Simulation summary

* Ga2Te3 (space group Cc): Meep, on r2SCAN with the gap of HSE06 efficiency of one zone of a flat lens at a wavelength of 532 nm 9.9 %
* gallium titanium tantalum oxide (GaTiTaO$_{6}$) (space group P4$_{2}$nm): Meep, on r2SCAN with the gap of HSE06 efficiency of one zone of a flat lens at a wavelength of 532 nm 45 %
* lead zirconium titanium oxide (Pb$_{2}$ZrTiO$_{6}$) (space group R3): Meep, on r2SCAN with the gap of HSE06 efficiency of one zone of a flat lens at a wavelength of 532 nm 59 %
* Cu2SiTe3 (space group Cc): Meep, on r2SCAN+rVV10 with the gap of HSE06 efficiency of one zone of a flat lens at a wavelength of 532 nm 10.1 %
* Mg$_{2}$Ga$_{2}$Se$_{2}$S$_{3}$ (space group P1): Meep, on r2SCAN with the gap of HSE06 efficiency of one zone of a flat lens at a wavelength of 532 nm 51.5 %
* Ta2Sb4O11 (space group P-1), gap: G0W0, wavelength: 532, pitch: 239, height: 266: Meep, on r2SCAN with the gap of G₀W₀@r2SCAN efficiency of one zone of a flat lens at a wavelength of 532 nm 40.9 %
* barium bismuth niobium oxide (BaBi$_{2}$Nb$_{2}$O$_{9}$) (space group I4/mmm): Meep, on r2SCAN with the gap of HSE06 efficiency of one zone of a flat lens at a wavelength of 532 nm 54.3 %
* SnB$_{4}$S$_{7}$ (space group Pmn2$_{1}$): Meep, on r2SCAN+rVV10 with the gap of HSE06 efficiency of one zone of a flat lens at a wavelength of 532 nm 80.2 %
* BaBS$_{3}$ (space group P2$_{1}$/c): Meep, on r2SCAN+rVV10 with the gap of HSE06 efficiency of one zone of a flat lens at a wavelength of 532 nm 35.7 %
* LiBS$_{3}$ (space group Pnma): Meep, on r2SCAN+rVV10 with the gap of HSE06 efficiency of one zone of a flat lens at a wavelength of 532 nm 53.5 %
* paraelectric SrBi$_{2}$Ta$_{2}$O$_{9}$ (space group I4/mmm): Meep, on r2SCAN with the gap of HSE06 efficiency of one zone of a flat lens at a wavelength of 532 nm 46.3 %
* bismuth tantalum oxide (Bi$_{7}$Ta$_{3}$O$_{18}$) (space group C2/m): Meep, on r2SCAN with the gap of HSE06 efficiency of one zone of a flat lens at a wavelength of 532 nm 53.4 %